First-principles data

With LDA, we obtain for a (11-20)-oriented MnSe surface (space group P63/mmc, #194) (film thickness 9.4 Å) (remark: not the ground state) a DOS within ~0.4 eV of EF of 1.009 states/eV per atom, a spin polarization near the Fermi level of -22.91 % and a highest spin magnetic moment among all atomic sites of 3.521 μB.

Calculations on HfZr5Al2N2 (space group Amm2) with PBEsol yield a longitudinal sound speed in the polycrystalline material of 6.229 km s⁻¹, a S-wave velocity of the polycrystalline material of 3.666 km s⁻¹ and a Debye temperature from elastic constants of 470.8 K.

Calculations on Ba2Ge6MgN6O6 (space group R-3, #148) with HSE06 yield a computed band gap of 3.95 eV.

Calculations on a (010)-oriented AgInSe3Sn surface (space group Cmcm, #63) (film thickness 13.4 Å) with HISS yield a computed band gap of 1.90 eV.

Calculations on BrCaI2Rb (space group P21/m, #11) with GAM yield a mean electronic dielectric constant ε∞ of 3.045 and a directionally averaged long-wavelength refractive index of 1.745.

With BEEF-vdW, we obtain for the (010) surface of LiAg3Ru2O6 (space group C2/m) (13.3 Å film) (remark: doubtful: the cells may be in different spin or electronic states, so their differences needn't come from the stated change) a vacuum work function of 5.22 eV.

With r2SCAN+D3(BJ), we obtain for a (110)-oriented Ca2O8Ti3 surface (space group C2/m, #12) (film thickness 5.2 Å) a surface energy per unit area of 1.17 J/m2.

Calculations on Cl2Mg2Te (space group C2/m, #12) with r2SCAN+D3(BJ) yield a mean atomic volume of 23.8 Å^3/atom.

With r2SCAN+D4, we obtain for substitutional As on the S site in Al2BaS2Se2 (space group Cccm, #66) (substitution level 1/8) a total spin magnetic moment of the cell of 1 μB and a highest spin magnetic moment among all atomic sites of 0.393 μB.

Calculations on substitutional B on the C site (site 3 of 3) in C3HgKN3S3 (space group P21/m, #11) (substitution level 1/12) with r2SCANh yield a computed largest spacing between adjacent energy levels near the Fermi level of 1.557 eV, a computed E_gap (HOMO-LUMO) of 1.331 eV, a total spin magnetic moment of the cell of 1 μB and a highest spin magnetic moment among all atomic sites of 0.375 μB.

With r2SCAN+D4, we obtain for substitutional Hg on the In site in Cs2I4InRb (space group P2/m, #10) (substitution level 1/4) a substitution energy E_sub of 1.35 eV.

Calculations on the (100) surface of MgAgCu2 (space group I4/mmm) (7.7 Å film) with PBEsol (remark: doubtful: the k-mesh, or the interpolation on it, may be too coarse) yield a vacuum work function of 4.06 eV.

With optB88-vdW, we obtain for a (10-10)-oriented HfSc2Zn6 surface (space group P6/mmm, #191) (film thickness 12.9 Å) a DOS within ~0.2 eV of EF of 0.897 states/eV per atom.

With HSEsol, we obtain for a (110)-oriented CoSn4 surface (space group Ccce, #68) (film thickness 5.4 Å) a computed band gap of 0.00 eV.

Calculations on HfS6SnV (space group Cm, #8) with rVV10 yield an enthalpy of formation of -0.99 eV atom⁻¹.

With r2SCAN, we obtain for substitutional Ti on the La site in orthorhombic GaLaO3 (space group Pnma, #62) (substitution level 1/8) a lattice constant a of 5.487 Å, a b of 7.750 Å, a unit-cell edge length c of 5.487 Å, a mean distance between the dopant and its 8 nearest neighbours of 2.392 Å and a per-atom volume change ΔV/V0 of -1.330 %.

Calculations on a neutral As vacancy in Al6AsP4Sb (space group Pm, #6) (48 atoms per supercell) with HSE06 (remark: doubtful: a hybrid seldom loses a moment, so this one has probably kept a false state from its start) yield a computed largest spacing between adjacent energy levels near the Fermi level of 0.678 eV, a computed E_gap (HOMO-LUMO) of 0.000 eV, a total spin magnetic moment of the cell of 0.000 μB and a highest spin magnetic moment among all atomic sites of 0.000 μB.

Calculations on neutral interstitial Ga in ordered In0.75Ga0.25Te0.25Se0.75 (space group Pmn21, #31) (32 atoms per supercell) with r2SCAN+D3(BJ) yield a largest atomic shift in the host crystal of 0.142 Å.

Calculations on a (100)-oriented MoV surface (space group P4/nmm, #129) (film thickness 12.2 Å) with PBEsol yield a vacuum work function of 4.04 eV.

Calculations on ordered Hf1.5Ti0.5MoC2N (space group C2, #5) with MACE-MPA-0 (machine-learned potential) (remark: doubtful: the cell and its end members may not have kept one structure) yield a mixing energy relative to Hf2MoC2N and Ti2MoC2N in the Imm2 structure of 6.928 meV per atom.

With PBEsol, we obtain for a neutral N vacancy (next to 4 Hf, 1 Ti and 1 Zr) in ordered Hf0.375Zr0.375Ti0.25N (space group Cm, #8) (supercell size: 48 atoms, reference: pure elements) an energy of formation of 3.42 eV.

With r2SCAN+rVV10+SOC, we obtain for a (100)-oriented As2BaIr2 surface (space group I4/mmm, #139) (film thickness 8.1 Å) a vacuum work function of 3.62 eV.

Calculations on a (10-10)-oriented Ag3Te surface (space group P63/mmc, #194) (film thickness 10.7 Å) with optB86b-vdW yield a vacuum work function of 4.73 eV.

With HSE06, we obtain for a (100)-oriented BiSc5Se4 surface (space group Immm, #71) (film thickness 7.8 Å) (remark: doubtful: it includes the strain energy of another functional's geometry) a surface energy per unit area of 0.77 J/m2.